Simulation summary

Within rev-vdW-DF2, the band of the symmetric Ru-C stretch of CH bonded to two C and Ru (one mode per cell) at the reacting site after the step RuCp2 → Ru(C5H5)* + C5H5* on adsorbate-free Al(111) (in-plane cell area of 1.1 nm²) (remark: the product may have lower forms) is found to have a mean length of the stretching bonds of 2.264 Å. Within PBEsol on HSE06 geometries, the V_O-F_O complex in α-quartz germanium dioxide (charge 0, spin 1/2, about C1 symmetry, nucleus: F with 1 Ge at 1.73 Å, part of the defect, 3.17 Å from the atom with the most spin) (remark: this charge is never the stable one; in a test radical the isotropic part was over 25% off the all-electron value) is found to have an isotropic ¹⁹F hyperfine coupling a of 22.9 MHz and an axial ¹⁹F hyperfine coupling b (A∥ = a + 2b) of 4.10 MHz. Within r²SCAN, Cu on Ru's site in RuSi [Pm-3m] is found to have a Bader charge of Cu of -0.04 e, a magnetic moment of Cu of 0 μB, a relaxation volume of -0.1 Å³, a shortest Cu-Si distance of 2.51 Å and a shortest Cu-Ru distance of 2.91 Å. Within r2SCAN+rVV10//rev-vdW-DF2, the reaction SiH2Cl2* → SiHCl2* + H* on Co/Si-terminated CoSi(100) precovered with 3.2 Me-amd per nm² (1.56 nm² cell, Me-amd: N,N'-dimethylacetamidinate) (remark: the same calculation in rev-vdW-DF2 missed its lab check on clean surfaces' barriers; the layer rearranges into a lower form than its reference; the layer has a lower arrangement that the search missed; only an estimate, as no saddle converged; the slab's lower magnetic state isn't used; the top lies below the separated reactants or products) is found to have a reverse activation barrier from the separately adsorbed products of 0.45 eV.